According to a mean-field microkinetic model on r²SCAN+rVV10//rev-vdW-DF2 (worse than guessing on published processes), thermal ALD of CoSi2 on Co/Si-terminated CoSi2(110) from Co(EtCp)2, then SiH4 (doses: 10 Pa for 2 s then 100 Pa for 10 s, with 5 s purges) (remark: this model missed its lab check; growth from the precursor alone may be false; the model has no sink for the precursor's carbon, so any that stays limits growth; no growth of CoSi2, with solid SiC favoured; that may be false, as this functional puts deposition too far uphill) has a net Co atom uptake per ALD cycle at 400 °C of 0.00 atoms/nm² and a net Si atom uptake per ALD cycle at 400 °C of 0.00 atoms/nm².